## bond scission step Si(CH$_{3}$)$_{3}$(OC(CF$_{3}$)(CHC(CF$_{3}$)(O)))(ad) → Si(CH$_{3}$)$_{2}$(OC(CF$_{3}$)(CHC(CF$_{3}$)(O)))(ad) + CH$_{3}$(ad) at the (0001) face of Ru
harmonic transition-state theory on r²SCAN+rVV10//rev-vdW-DF2 results
remark: the same calculation in rev-vdW-DF2 missed its lab check on barriers
lg(k$_{fwd}$/s⁻¹) at 200 °C: 3.1
lg(k$_{fwd}$/s⁻¹) at 300 °C: 4.7
lg(k$_{fwd}$/s⁻¹) at 400 °C: 5.8
log10 k$_{b}$ (s⁻¹ per site, unit coverages) at 300 °C: -0.8
log10 of the reaction probability per incident gas molecule at 300 °C: 0.0

## the aqueous half-reaction [RuO2F2(H2O)] + H2O + 2 e⁻ ⇌ [RuF2(OH)4]²⁻
r²SCAN-D4/SMD//B3LYP-D4 with no outer waters and a literature proton hydration energy results
remark: the same calculation in ωB97M-V/SMD missed its lab check; the method's mean absolute error on like measurements is 0.26 V
E°_red (vs. SHE): 0.56 V

## (0001)-oriented wurtzite-type Al$_{0.67}$Sc$_{0.33}$N between Re(0001) electrodes at zero bias, ordered-alloy slab of 8 cation planes, minority cations forming zigzag chains, hcp Re strained to be commensurate with the slab, abrupt single-domain approximation
TASK on r²SCAN+rVV10 geometries results
remark: the same calculation in r2SCAN+rVV10 missed its lab check; includes any change in the interface's bonding
Φ$_{n}$(P away from electrode) − Φ$_{n}$(P toward electrode): -0.08 eV

## Σ29 (730)[001] symmetric tilt grain boundary in bcc Mo
DFT (r2SCAN) results
minimum Mo-Mo internuclear distance: 2.52 Å

## reaction Rh(acac)(CO)* → Rh(CO)* + acac* on Al/Rh-terminated RhAl(110), acac: acetylacetonate
harmonic transition-state theory on RPBE//rev-vdW-DF2 results
lg(k$_{fwd}$/s⁻¹) at 200 °C: 8.5
lg(k$_{fwd}$/s⁻¹) at 300 °C: 9.3
lg(k$_{fwd}$/s⁻¹) at 400 °C: 9.9
log10 k$_{b}$ (s⁻¹ per site, unit coverages) at 300 °C: 13.1

## Ga$_{2}$O$_{3}$ in the amorphous state, Ga atom (neighbours O at 1.85, 1.88, 1.90 and 1.97 Å; nearest metal Ga at 2.71 Å; 1.87 Å from the defect) at an O vacancy (charge +1; the missing O was bonded to 3 Ga; nearest metals Ga at 1.8 Å, Ga at 1.9 Å, Ga at 2.6 Å, Ga at 3.1 Å and Ga at 3.5 Å)
DFT (r2SCAN) results
remark: not checked against measurements; a learned potential made the glass; this method's Ga and In couplings were 30 to 70% too small in two measured radicals; the isotropic part lacks core polarization; this form is never the stable one in HSE06
A$_{iso}$(⁶⁹Ga): 353 MHz
smallest-magnitude principal component of the ⁶⁹Ga HFC tensor: 331 MHz
⁶⁹Ga hyperfine tensor eigenvalue of second-largest magnitude: 334 MHz
principal ⁶⁹Ga HFCC (largest in magnitude): 393 MHz

## amorphous InGaZnO4 of low density (5.24 g/cm³), O atom (neighbours Zn at 1.90 Å (which has 3 O), Ga at 1.96 Å (5 O), In at 2.23 Å (5 O), In at 2.49 Å (5 O); 3.26 Å from the defect) at an O vacancy (charge +2; the missing O was bonded to 1 Ga and 2 Zn; nearest metals Zn at 2.1 Å, Zn at 3.1 Å, Zn at 3.3 Å, Zn at 3.4 Å and In at 3.4 Å), 1 eV broadening, energy scale calibrated to ZnO's measured peak
r²SCAN with half a core hole results
remark: not checked against measurements; a learned potential made the glass; includes a lasting rearrangement of the glass
O K-edge σ$_{abs}$ at peak 1 of 2: 1.11 Mb
peak absorption cross section at the oxygen K edge (2nd peak out of 2): 0.73 Mb

## gaseous FeCpCl(CO)2, name: dicarbonylchloro(cyclopentadienyl)iron
binary-encounter-Bethe (BEB) theory on Hartree-Fock orbitals with an ωB97M-V threshold results
remark: not checked against measurements; Hartree-Fock's electronic state may differ from DFT's
total electron impact ionisation cross-section at 50 eV: 19.7 Å²
total electron impact ionisation cross-section at 70 eV: 21.4 Å²
total electron impact ionisation cross-section at 100 eV: 21.4 Å²
total electron impact ionisation cross-section at 200 eV: 17.8 Å²
total electron impact ionisation cross-section at 500 eV: 10.9 Å²
total electron impact ionisation cross-section at 1000 eV: 6.74 Å²